At the r2SCAN level, CaPd2GeSi [P4/nmm] shows a volume-normalised absorption cross-section of a small spherical particle in water over 400–700 nm of 38 μm²/μm³ and a volume-normalised absorption cross-section of a small spherical particle in water over 700–1350 nm of 3.3 μm²/μm³.

According to r2SCAN, cubic K4 O12 Pa3 Sn1 [No. 229] has an average volume of potassium atoms by Bader partitioning of 18.3 Å^3, an average volume of protactinium atoms by Bader partitioning of 15.4 Å^3, an average volume of tin atoms by Bader partitioning of 10.6 Å^3 and an average volume of oxygen atoms by Bader partitioning of 15.5 Å^3.

According to r²SCAN+U, cobaltomenite (CoSeO3·2H2O) has an electron occupation of the 3d subshell per cobalt atom of 7.2, a cobalt 3d band centre (filled states only, valence band top at zero) of -2.27 eV, an electron occupation of the 1s subshell per hydrogen atom of 0.4, a hydrogen 1s band centre (filled states only, valence band top at zero) of -7.75 eV, an electron occupation of the 4p subshell per selenium atom of 2.1 and a selenium 4p band centre (filled states only, valence band top at zero) of -5.06 eV.

At the r2SCAN level, monoclinic Co1 Cu1 La4 [No. 11] shows a volume-normalised absorption cross-section of a small spherical particle in water over 400–700 nm of 18 μm²/μm³ and a volume-normalised absorption cross-section of a small spherical particle in water over 700–1350 nm of 4.5 μm²/μm³.

At the r²SCAN+U+rVV10 level, monoclinic Co(H2PO4)2·2H2O [No. 14] shows an elastic stiffness C11 of 77.6 GPa, an elastic stiffness C12 of 42.2 GPa, an elastic stiffness C13 of 31.6 GPa, an elastic stiffness C22 of 105 GPa, an elastic stiffness C23 of 50.0 GPa and an elastic stiffness C33 of 93.1 GPa.

At the r2SCAN level, trigonal Ba1 Ga2 H2 [No. 164] shows an α_s (opaque sample) of 60 %, a fraction of daylight transmitted by a 10-nm-thick film of 39 %, a width of the energy range where the principal components of Re ε differ in sign of 0.00 eV and an absorptive part ε_2 of the interband dielectric function averaged from 800 to 2500 nm of 9.3.

At the HSE06 level, orthorhombic As1 Li1 Rb2 S4 [No. 70] shows a calculated E_gap of 3.24 eV.

At the r²SCAN+rVV10 level, Ni2SbTe [P-3m1] shows an electron occupation of the 5s subshell per tellurium atom of 1.9, a DOS-weighted average of E − E_F over occupied Te 5s states of -11.46 eV, an electron occupation of the 5p subshell per tellurium atom of 4.2 and a DOS-weighted average of E − E_F over occupied Te 5p states of -3.14 eV.

At the r2SCAN level, YCu2In [P63/mmc] shows an absorptive part ε_2 of the interband dielectric function averaged from 800 to 2500 nm of 27.

At the r²SCAN+rVV10 level, monoclinic Br3 Y2 [No. 12] shows an atomic volume of 29.5 Å³ per atom.

At the r2SCAN level, Lu5Ga3 [P63/mcm] shows an electron occupation of the 4p subshell per gallium atom of 2.5 and a DOS-weighted average of E − E_F over occupied Ga 4p states of -1.51 eV.

According to r2SCAN, IrTaO4 [I41md] has an electron occupation of the 5d subshell per iridium atom of 7.0, an iridium 5d band centre (filled states only, valence band top at zero) of -3.15 eV, an electron occupation of the 5d subshell per tantalum atom of 2.4, a tantalum 5d band centre (filled states only, valence band top at zero) of -6.09 eV, an electron occupation of the 2p subshell per oxygen atom of 4.9 and an oxygen 2p band centre (filled states only, valence band top at zero) of -5.49 eV.

According to r2SCAN, orthorhombic In2 Sc5 Y1 [No. 55] has a net magnetic moment μ of 0.47 μ_B/atom.

According to r2SCAN, CaPdIrO6 [P-31c] has an effective mass of electrons of 38.00 mₑ.

According to r2SCAN, orthorhombic Sr1 Zn1 [No. 63] has a logarithmic volume derivative of the magnetic moment of -2.59 and a modulus of hydrostatic compression of 25.7 GPa.

At the r2SCAN level, tetragonal Ir3 Mn1 [No. 139] shows a volume-normalised absorption cross-section of a small spherical particle in water over 400–700 nm of 7.9 μm²/μm³ and a volume-normalised absorption cross-section of a small spherical particle in water over 700–1350 nm of 2.6 μm²/μm³.

According to r²SCAN+rVV10, α-KrF2 has a formation energy per atom of -0.15 eV/atom. Experiment gives KrF2 (solid) a formation enthalpy of 0.0691 eV/atom (298 K).

According to r²SCAN+rVV10, Ag2Hg7P8I6 [C2/m] has an electron occupation of the 4d subshell per silver atom of 9.9, a silver 4d band centre (filled states only, valence band top at zero) of -3.51 eV, an electron occupation of the 5d subshell per mercury atom of 9.9, a mercury 5d band centre (filled states only, valence band top at zero) of -7.07 eV, an electron occupation of the 3p subshell per phosphorus atom of 3.6 and an electron occupation of the 5p subshell per iodine atom of 5.6.

According to r²SCAN+rVV10, monoclinic In2 Na2 Se1 Te3 [No. 5] has an electron occupation of the 5s subshell per indium atom of 1.1, an indium 5s band centre (filled states only, valence band top at zero) of -5.66 eV, an electron occupation of the 5p subshell per indium atom of 1.7, an electron occupation of the 5s subshell per tellurium atom of 1.7, a tellurium 5s band centre (filled states only, valence band top at zero) of -10.20 eV and an electron occupation of the 5p subshell per tellurium atom of 4.6.

According to r2SCAN, tetragonal Ag1 F6 Ga1 Na1 [No. 102] has an electron occupation of the 2p subshell per fluorine atom of 5.6 and a fluorine 2p band centre (filled states only, valence band top at zero) of -2.91 eV.

According to r2SCAN, orthorhombic In5 Sc6 Ti1 [No. 65] has an atomic volume of 22.1 Å³ per atom.

According to r²SCAN+rVV10, tetragonal CH14CoN11O7 [No. 109] has an n-type DOS effective mass of 29 mₑ, a CB effective density of states at 300 K of 3.9e+21 per cm³, an energy separation to the next conduction band of 0.00 eV, an effective mass of a hole (m*_h) of 14 mₑ, a DOS effective mass m*_DOS (holes) of 13 mₑ and an effective valence band density of states (300 K) of 1.2e+21 per cm³.

According to r²SCAN+U, triclinic Cu1 F8 Hg2 Tl1 [No. 2] has a plasma frequency ω_p of 0.61 eV, a Fermi velocity v_F (rms) of 2.23 ×10⁵ m/s, a ρλ of 335 ×10⁻¹⁶ Ω m², a minimum plasma frequency of 0.19 eV, a maximum plasma frequency of 0.95 eV and a ρ_0λ along the best axis of 150 ×10⁻¹⁶ Ω m².

According to r2SCAN, monoclinic Fe1 Rh1 Sc4 [No. 15] has a largest spin magnetic moment in an atom-centered sphere of 2.00 Bohr magnetons.